First-principles data

Within SevenNet-0 (machine-learned potential), rutile MgF2 [P42/mnm] (-3% uniaxial strain along [100]) is found to have a lowest optical phonon at the zone centre (negative if imaginary) of 96.39 cm⁻¹.

YSc₄N₅ [R3̄m, no. 166] (-0.5% uniaxial deformation along [0001]) was studied in GGA-PBEsol, where its energy relative to the unstrained cell equals 0.381 meV/atom and its uniaxial stress, positive in tension equals -1.889 GPa.

Within SevenNet-0 (machine-learned potential), Rb3PBr6 [Fm-3m] (at 1 GPa) is found to have a volume of 37.2 Å³ per atom.

FeB-type titanium monosilicide was studied in GGA-PBEsol, where its longest distance from Si to its first shell of neighbours equals 2.741 Å.

Within GGA-PBEsol, an ultrathin sheet of zinc tungstate (ZnWO₄) (biaxially strained in plane by +2%) is found to have an ionization energy of 7.62 eV.

MgZnO2 [R-3m] was studied in PBE+D3, where its volume equals 9.8 Å³ per atom.

Within r²SCAN+rVV10, Sn2ZrSiGe4 [Pm] is found to have a formation energy of 0.18 eV per atom.

Ga₃Al₃N₄As₂ [Pmm2, no. 25] was studied in r²SCAN, where its longest distance from As to its first shell of neighbours equals 2.362 Å.

Within GGA-PBE, Ru₂Ni₂GeSi [P6̄m2, no. 187] is found to have a theoretical band gap of 0.00 eV.

Ga₂AlN₃ [Cm, no. 8] (under biaxial strain of +1.5% in the (001) plane, other dimensions fixed) was studied in GGA-PBEsol, where its electron effective mass equals 0.20 electron masses.

AlPN2 [P-6m2] was studied in PBEsol+D3(BJ), where its density of states within about 0.2 eV of the Fermi level equals 0.371 states/eV per atom.

GeSi2O6 [C2] was studied in DFT-LDA, where its volume equals 12.5 Å³ per atom.

GaAlPSb [R3m, no. 160] was studied in PBE+D2, where its hole mass (harmonic mean over directions) equals 0.151 m_e.

Sr₂Ca₂Co₃F₁₄ [P6̄2m, no. 189] was studied in PBE+U, where its magnetic moment equals 0.14 μB per atom.

Within GGA-PBE, MnFe5Sn2Ge2 [Cm] is found to have a volume of 14.9 Å³ per atom.

Within MACE-MPA-0+D3(BJ) (machine-learned potential), Zn₂SnSiO₆ [R3, no. 146] is found to have a shear modulus (Hill average) of 37.63 GPa, a Young's modulus (Hill average) of 104.5 GPa, an elastic constant C11 of 314.7 GPa, an elastic constant C12 of 143.0 GPa, an elastic constant C13 of 77.55 GPa and an elastic constant C33 of 216.9 GPa.

Within GGA-PBEsol, In₂GaAl₂Sb₅ [R3m, no. 160] is found to have a formation energy of -0.08 eV per atom.

LiBiZr2O6 [P4/mmm] was studied in WC, where its theoretical band gap equals 1.76 eV.

Within PBE+D3(BJ), CdI2-type tin diselenide (under an applied pressure of 2 GPa) (remark: doubtful: the gap is so narrow that the bands may be crossed or inverted) is found to have a theoretical smallest direct gap of 0.697 eV. Measurements on SnSe2 (CdI2 type, P-3m1) at ambient pressure find a smallest direct gap of 1.97 eV (single crystal, 77 K, allowed direct transitions, optical absorption edge).

Ge₃SiO₈ [C2, no. 5] ((001)-plane biaxial strain: +1%) was studied in PET-MAD-S 1.6 (machine-learned potential), where its volume equals 14.8 Å³ per atom.

Within GGA-PBEsol, TlSe-type KInS₂ is found to have an electron effective mass of 0.28 electron masses.

Within GGA-PBEsol, tungsten trisulfide (WS₃) [Pm3̄m, no. 221] ((001)-plane biaxial strain: +4.5%) (remark: without LO-TO splitting) is found to have a highest zone-center phonon of 390 cm⁻¹.

Within GGA-PBE, a sheet of GaSbSeTe2 (remark: doubtful) is found to have an electron affinity of 4.97 eV.

Within PET-OMat-S (machine-learned potential), BaCuP [P6₃/mmc, no. 194] (+0.5% uniaxial deformation along [0001]) is found to have a volume of 23.8 Å³ per atom.

Within r²SCAN, Sn₂FeNbO₆ [P4/mmm, no. 123] is found to have a density of states within about 0.2 eV of the Fermi level of 0.107 states/eV per atom, a spin polarisation near the Fermi level of -27.95 % and a largest spin moment on one atom of 3.982 μB.

ruthenium tetroxide (RuO₄) [C2/c, no. 15] ((100)-plane biaxial strain: -1.5%) was studied in r²SCAN+D3(BJ) (remark: doubtful), where its hole mass (harmonic mean over directions) equals 2.324 m_e.

KCuNiF₅ [Imma, no. 74] was studied in PBE+U, where its magnetic moment equals 0.12 μB per atom.

Within PBEsol+SOC, an ultrathin sheet of ScGe₂SbS₅ (remark: doubtful) is found to have an ionization energy of 6.40 eV.

Within WC, Pt₃NiGeSi₃ [Pm, no. 6] is found to have a density of states within about 0.2 eV of the Fermi level of 0.274 states/eV per atom.

In₂GaAlN₄ [Pm, no. 6] was studied in GGA-PBEsol, where its lattice constant a equals 5.760 Å, its lattice constant b equals 3.326 Å, its lattice constant c equals 5.814 Å, its density equals 6.038 g/cm³, its mean distance to the nearest neighbour equals 1.963 Å and its β of the conventional cell equals 109.3 °.

Pt₆GeSi₂ [P6̄, no. 174] (uniaxial [0001] strain of +2%, laterally clamped) was studied in GGA-PBEsol, where its density of states within about 0.2 eV of the Fermi level equals 0.212 states/eV per atom, its energy relative to the unstrained cell equals 4.124 meV/atom and its uniaxial stress, positive in tension equals 4.593 GPa.

Within MACE-MPA-0 (machine-learned potential), Ba2ZrTiO6 [P4/mmm] (-0.75% biaxial strain in the (001) plane) is found to have a volume of 14.1 Å³ per atom.